Simulation summary

samarium chromium molybdenum oxide (Sm₂CrMoO₈) (I4̄m2, #119) | PBEsol | lattice constant a: 7.372 Å | lattice constant c: 6.472 Å | density: 5.444 g/cm³ | mean distance to the nearest neighbour: 1.844 Å | shortest distance from Cr to its first shell of neighbours: 1.697 Å | longest distance from Cr to its first shell of neighbours: 1.697 Å